Cs2CuI2Cl4 (I4/mmm, no. 139)
functional: r²SCAN+rVV10
modulus of the copper nuclear quadrupole coupling e²Qq/h: 5.63 MHz
maximum copper nuclear quadrupole resonance (NQR) frequency: 2.82 MHz
principal EFG component V_zz at the I site: 137 ×10²¹ V/m²
EFG asymmetry (I): 0.00
modulus of the iodine nuclear quadrupole coupling e²Qq/h: 2281 MHz
maximum iodine nuclear quadrupole resonance (NQR) frequency: 684 MHz

CoNi5As (P4/mmm, no. 123)
functional: r2SCAN
modulus of the arsenic nuclear quadrupole coupling e²Qq/h: 12.9 MHz
maximum arsenic nuclear quadrupole resonance (NQR) frequency: 6.47 MHz

MgCd2ZnO4 (Imma)
functional: r2SCAN
modulus of the zinc nuclear quadrupole coupling e²Qq/h: 5.28 MHz
maximum zinc nuclear quadrupole resonance (NQR) frequency: 1.56 MHz

SrBeNpN3 (P2_1/m, no. 11)
functional: r2SCAN
modulus of the beryllium nuclear quadrupole coupling e²Qq/h: 0.794 MHz
maximum beryllium nuclear quadrupole resonance (NQR) frequency: 0.398 MHz

CuPtSbO6 (C2/c, no. 15)
functional: r²SCAN+U
modulus of the antimony nuclear quadrupole coupling e²Qq/h: 112 MHz
maximum antimony nuclear quadrupole resonance (NQR) frequency: 33.5 MHz

RbNaCeBr6 (P-31c, no. 163)
functional: r²SCAN+rVV10
modulus of the bromine nuclear quadrupole coupling e²Qq/h: 63.9 MHz
maximum bromine nuclear quadrupole resonance (NQR) frequency: 32.3 MHz

NaScSn2F8 (P-1, no. 2)
functional: r²SCAN+rVV10
modulus of the scandium nuclear quadrupole coupling e²Qq/h: 16.4 MHz
maximum scandium nuclear quadrupole resonance (NQR) frequency: 3.26 MHz
principal EFG component V_zz at the Sn site: -22.1 ×10²¹ V/m²
EFG asymmetry (Sn): 0.02

CsRb2CaCl5 (Immm, no. 71)
functional: r²SCAN+rVV10
modulus of the rubidium nuclear quadrupole coupling e²Qq/h: 10.4 MHz
maximum rubidium nuclear quadrupole resonance (NQR) frequency: 5.22 MHz
principal EFG component V_zz at the Ca site: 0.64 ×10²¹ V/m²
EFG asymmetry (Ca): 0.55
modulus of the calcium nuclear quadrupole coupling e²Qq/h: 0.634 MHz
maximum calcium nuclear quadrupole resonance (NQR) frequency: 0.132 MHz

Cs2CuCl7 (I4/mmm, no. 139)
functional: r²SCAN+rVV10
modulus of the copper nuclear quadrupole coupling e²Qq/h: 62.9 MHz
maximum copper nuclear quadrupole resonance (NQR) frequency: 31.5 MHz

MgIrIn (P4_2/mmc, no. 131)
functional: r2SCAN
modulus of the indium nuclear quadrupole coupling e²Qq/h: 606 MHz
maximum indium nuclear quadrupole resonance (NQR) frequency: 99.2 MHz

Hf8MnCo2 (C2/m, no. 12)
functional: r2SCAN
modulus of the cobalt nuclear quadrupole coupling e²Qq/h: 46.5 MHz
maximum cobalt nuclear quadrupole resonance (NQR) frequency: 9.35 MHz

LiMoO2 (C2/m, no. 12)
functional: r²SCAN+U
modulus of the molybdenum nuclear quadrupole coupling e²Qq/h: 0.604 MHz
maximum molybdenum nuclear quadrupole resonance (NQR) frequency: 0.168 MHz
principal EFG component V_zz at the O site: -1.12 ×10²¹ V/m²
EFG asymmetry (O): 0.49
modulus of the oxygen nuclear quadrupole coupling e²Qq/h: 0.693 MHz
maximum oxygen nuclear quadrupole resonance (NQR) frequency: 0.199 MHz

Ti4NbNi (P4/mmm)
functional: r2SCAN
modulus of the nickel nuclear quadrupole coupling e²Qq/h: 4.48 MHz
maximum nickel nuclear quadrupole resonance (NQR) frequency: 2.24 MHz

Sc2Ti2Ge2N (I4/mmm, no. 139)
functional: r2SCAN
modulus of the titanium nuclear quadrupole coupling e²Qq/h: 60.4 MHz
maximum titanium nuclear quadrupole resonance (NQR) frequency: 13.0 MHz
principal EFG component V_zz at the Ge site: -2.60 ×10²¹ V/m²
EFG asymmetry (Ge): 0.06
modulus of the germanium nuclear quadrupole coupling e²Qq/h: 12.3 MHz
maximum germanium nuclear quadrupole resonance (NQR) frequency: 2.06 MHz

TlTiSbO6 (P312, no. 149)
functional: r2SCAN
modulus of the oxygen nuclear quadrupole coupling e²Qq/h: 4.81 MHz
maximum oxygen nuclear quadrupole resonance (NQR) frequency: 1.28 MHz

TiTaSn4 (I4/mcm, no. 140)
functional: r2SCAN
modulus of the tantalum nuclear quadrupole coupling e²Qq/h: 1051 MHz
maximum tantalum nuclear quadrupole resonance (NQR) frequency: 225 MHz
principal EFG component V_zz at the Sn site: -22.8 ×10²¹ V/m²
EFG asymmetry (Sn): 0.41